Simulation summary

DFT (r2SCAN) run on TaW3S8 (P-6m2, No. 187) finished: DOS within ~0.4 eV of EF = 0.165 states/eV per atom
DFT (r2SCAN) run on WMoAl10 (P312), -1% biaxial strain in the (10-10) plane finished: DOS within ~0.4 eV of EF = 0.179 states/eV per atom
DFT (LDA) run on W2TiMoSe8 (Pmm2), +2% biaxial strain in the (010) plane finished: DOS within ~0.4 eV of EF = 0.321 states/eV per atom
PBE+D3(BJ) run on WReS4 (P21/m), at 6 GPa finished: DOS within ~0.4 eV of EF = 0.279 states/eV per atom
DFT (PBE) run on HfSi5C3Ge3 (P3m1, No. 156) finished: DOS within ~0.4 eV of EF = 0.287 states/eV per atom
DFT (PBEsol) run on TaC (P63mc, No. 186) finished: DOS within ~0.4 eV of EF = 0.428 states/eV per atom
AM05 run on Hf3Mo3CN5 (P3m1) finished: DOS within ~0.4 eV of EF = 0.493 states/eV per atom
WC run on NbV3O8 (C2/m) (remark: doubtful: the average over energy may be far from the value at the Fermi level itself, and can even change the other way) finished: DOS within ~0.4 eV of EF = 0.514 states/eV per atom, spin polarisation near the Fermi level = 85.17 %